First-principles data

With r2SCAN, we obtain for Ga₃CoSm₈ (P6₃mc) (remark: 4f levels left out) a density of 7.68 g/cm^3 and a total magnetization excluding 4f moments of 0.00 μB per formula unit.